{"compound": "amorphous HfO2 with 6.7 OH per nm², carrying the product of Ru(chd)(CO)3 → Ru(chd)(CO)2* + CO", "system": "reaction Ru(chd)(CO)2* + H2 → Ru(chd)(CO)2(H2) (which leaves the surface), 1.19 nm² cell", "method": "r2SCAN+rVV10", "remark": "not checked against measurements; one patch of a glass that a learned potential made", "activation barrier from the adsorbed state [eV]": 0.54, "ΔETS (vs. separated reactants) [eV]": 0.43, "adsorbed-product state energy with respect to the isolated reactants [eV]": 0.02, "reaction energy between isolated reactants and isolated products [eV]": 0.93, "gaseous product desorption energy [eV]": 0.92}
{"compound": "bare TiN(100)", "system": "reaction [C6H13S]* + Mo(CO)6 → [C6H13S]Mo(CO)5* + CO at a full inhibitor layer of hexanethiol (bound by HexSH → C6H13S* + ½ H2; 5.6 per nm²), 1.78 nm² cell", "method": "rev-vdW-DF2//r2SCAN+rVV10", "remark": "not checked against measurements; from a constrained structure, not a true saddle; its electronic state is in doubt", "activation barrier from the adsorbed state [eV]": 6.18}